First-principles data

Crystal	Space group	System	Functional	Remark	Result
hexagonal Pt₅In	P-62m, hexagonal	(0001) plane strained biaxially by -0.8%	r2SCAN	-	calculated Eg 0.00 eV
monoclinic ScAsO₄	P2/c, monoclinic	-	r2SCAN	-	lowest Γ-point phonon frequency excluding acoustic modes (imaginary reported as negative) 164.4 1/cm; average high-frequency dielectric constant 4.351; long-wavelength index of refraction (isotropic average) 2.086
cubic Zr₆InSi	Pm-3, cubic	-	SevenNet-l3i5 (machine-learned potential)	without LO-TO splitting	ω_max(Γ) 235 1/cm
rhombohedral LuInTe₂	R3m, rhombohedral	-	r2SCAN	doubtful: the gap is so narrow that the bands may be inverted	electron effective mass 0.37 mₑ
triclinic AsCl₂Br	P1, triclinic	under 2 GPa	r²SCAN+D3(BJ)	-	lowest Γ-point phonon frequency excluding acoustic modes (imaginary reported as negative) 63.37 1/cm
cubic K₂PdH₆	Fm-3m, cubic	-	LDA	-	V/N 13.7 Å³/atom
tetragonal ZrAl₂Ga	I4/mmm, tetragonal	-	PBEsol	-	elastic constant C13 45.49 GPa; elastic constant C33 212.4 GPa; elastic constant C44 88.03 GPa; Poisson's ratio (Voigt–Reuss–Hill average) 0.197; aggregate compressional wave velocity VP 6.546 km s⁻¹; polycrystalline shear wave velocity 4.019 km s⁻¹
orthorhombic CdPtSn₂O₆	Cmmm, orthorhombic	-1.5% [001] uniaxial strain	r2SCAN	-	V/N 12.5 Å³/atom
rhombohedral NaLaTi₂O₆	R3, rhombohedral	-	RPA@r²SCAN	doubtful: it includes the strain energy of another functional's geometry	enthalpy of formation -3.24 eV per atom
tetragonal ordered PdNiGe₀.₅Si₀.₅	P4mm, tetragonal	-	HSE06	-	calculated Eg 0.00 eV
tetragonal MgCd₂Be₂Te₅	I-4m2, tetragonal	+3.38% [001]/[110] shear strain	PBEsol	-	strain energy per atom 2.178 meV atom⁻¹; shear stress 0.719 GPa
orthorhombic ordered Mg₀.₅Zn₀.₅S₀.₅Se₀.₅	Pmm2, orthorhombic	(001) plane strained biaxially by +2%	r2SCAN	-	unit cell dimension a 4.062 Å; unit cell dimension b 4.096 Å; cell length c 5.526 Å; density ρ 3.625 g cm⁻³; mean nearest-neighbour distance 2.425 Å; minimum first-shell distance around Zn 2.389 Å
monoclinic MgBe₂SeS₂	Cc, monoclinic	+2.4% [001] uniaxial strain	CHGNet 0.3.0+D3(BJ) (machine-learned potential)	-	lowest Γ-point phonon frequency excluding acoustic modes (imaginary reported as negative) 74.91 1/cm
tetragonal HfIn	P4/nmm, tetragonal	-	r²SCAN+SOC	-	average DOS within approximately ±0.2 eV of the Fermi level 0.646 states/eV per atom; ⟨vF⟩ 4.218 10⁵ m/s
trigonal V₂TiSiC₄	P3m1, trigonal	-	HSE06	-	V/N 11.3 Å³/atom
rhombohedral In₅N₂PAs₂	R3m, rhombohedral	-	rVV10	-	average DOS within approximately ±0.2 eV of the Fermi level 0.088 states/eV per atom
Ti2Au2InGa3	Fmmm	-	PET-MAD-S 1.6 (machine-learned potential)	-	enthalpy of formation -0.35 eV per atom
tetragonal CuMg₂AlS₄	I-4, tetragonal	-	r²SCAN+D4	-	static dielectric constant 6.9
orthorhombic ScZnGaSi	Pmmm, orthorhombic	-	SCAN	-	average DOS within approximately ±0.2 eV of the Fermi level 0.370 states/eV per atom; ⟨vF⟩ 6.949 10⁵ m/s
tetragonal Sc₄Nb₃VSi₄	I-42m, tetragonal	-	PBEsol+SOC	-	average DOS within approximately ±0.4 eV of the Fermi level 0.814 states/eV per atom
cubic MnPd₂Ga	Fm-3m, cubic	-	rSCAN	-	net magnetic moment μ 1.09 μB per atom
rhombohedral NbCr₂C₂	R-3m, rhombohedral	-	MACE-MPA-0 (machine-learned potential)	-	V/N 10.5 Å³/atom
TaAg	P4/mmm	-	r2SCAN	-	ρλ figure of merit for basal-plane transport 5.440 10⁻¹⁶ Ω m²; ρ0λ along c 13.13 10⁻¹⁶ Ω m²
AgCuZn2	I-4m2	-	LDA	-	average DOS within approximately ±0.2 eV of the Fermi level 0.226 states/eV per atom; ⟨vF⟩ 12.27 10⁵ m/s
Sr2AlNbO6	Fm-3m	-	r2SCAN	-	V/N 11.8 Å³/atom
tetragonal ordered Sc₀.₅In₀.₅N	P4/nmm, tetragonal	-	HSE06	-	calculated direct band gap 1.702 eV; hole effective mass mh* harmonically averaged over directions 0.477 mₑ
tetragonal Ga₄BP₅	I-4m2, tetragonal	-	PBEsol	-	elastic constant C13 66.17 GPa; elastic constant C33 164.9 GPa; elastic constant C44 74.13 GPa; Poisson's ratio (Voigt–Reuss–Hill average) 0.240; empirical-model Hv 9.141 GPa; aggregate compressional wave velocity VP 6.603 km s⁻¹
orthorhombic Ba₂P	Pnnm, orthorhombic	-	HSE06	-	calculated Eg 0.00 eV
tetragonal ordered In₀.₂₅Al₀.₇₅P	I-42m, tetragonal	-	MS2	-	calculated direct band gap 2.055 eV
tetragonal ordered MgS₀.₂Se₀.₈	I4/mmm, tetragonal	-	TM	-	V/N 19.5 Å³/atom
monoclinic SbOCl₂Br	C2/m, monoclinic	-	DD-RSH-CAM	-	calculated direct band gap 3.263 eV
rhombohedral CaCd₂ZnTe₄	R3m, rhombohedral	-	HSE06	-	density ρ 4.877 g cm⁻³; mean nearest-neighbour distance 2.801 Å; unit cell dimension a 4.622 Å; cell length c 46.42 Å; ⟨dNN⟩ (Te site, 4-fold coordination) 2.859 Å